{"formula": "In2GaAl3N6", "sg": "Cm, No. 8", "xc": "DFT-PBEsol", "computed widest gap near the Fermi level [eV]": 1.459, "computed gap between filled and empty levels [eV]": 1.459}
{"formula": "ordered SnS0.5Se0.5", "sg": "Pmc21, No. 26", "case": "nanosheet, 2 layers", "xc": "DFT (LDA)", "hole mass (harmonic mean over directions) [m_e]": 0.206}
{"formula": "MoGe2", "sg": "Pnma, No. 62", "case": "(100) surface plane, 6.3 Å film", "xc": "DFT-PBEsol", "work function [eV]": 4.79}
{"formula": "TaNb2C3", "sg": "Immm, No. 71", "case": "(010) surface plane, 4.4 Å film", "xc": "DFT-PBEsol", "mean distance to the nearest neighbour [Å]": 2.125, "distance between the film's outermost nuclei [Å]": 2.247, "shortest distance between two atoms [Å]": 2.104}
{"formula": "AlGa2PAs2", "sg": "Imm2, No. 44", "case": "(100) surface plane, 4.0 Å film", "xc": "DFT-PBE", "ionization energy [eV]": 5.46}
{"formula": "MnRh2O4", "sg": "I41/amd, No. 141", "xc": "DFT-HSE06", "computed widest gap near the Fermi level [eV]": 2.730, "computed gap between filled and empty levels [eV]": 2.730, "largest spin moment on one atom [μB]": 4.489}
{"formula": "ordered In0.5Ga0.5S", "sg": "R3m, No. 160", "case": "nanosheet, 2 layers", "xc": "PBE+D3(BJ)", "remark": "doubtful", "electron affinity [eV]": 4.27}
{"formula": "GaAlNP", "sg": "R3m, No. 160", "xc": "DFT-PBE", "lattice constant a [Å]": 3.553, "lattice constant c [Å]": 17.50}